Within r²SCAN+U, FeBi2Ba3O9 (space group P-3m1, No. 164) is found to have a states at the Fermi level per eV per atom of its element (Ba 5d) of 0.001, a states at the Fermi level per eV per atom of its element (Bi 6s) of 0.14, a states at the Fermi level per eV per atom of its element (Bi 6p) of 0.020, a states at the Fermi level per eV per atom of its element (Fe 3d) of 0.12 and a states at the Fermi level per eV per atom of its element (O 2p) of 0.070.

BaSr5Bi4 (space group C2/m) was studied in r²SCAN+rVV10, where its nearest neighbours (Sr–Bi) equals 3.31 Å and its nearest neighbours (Ba–Bi) equals 3.54 Å.